First-principles data

| crystal | symmetry | system | functional | remark | result |
|---|---|---|---|---|---|
| Ag4Al3 | Cm, #8 | (010)-oriented surface, 5.9 Å film | vdW-DF-cx | - | work function 4.0 eV |
| Sb3Se4 | C2/m, #12 | sheet, 1 layer | r2SCAN+D3(BJ) | doubtful: the reference from which the result counts may be unsound | energy of cleavage 0.3 J/m^2 |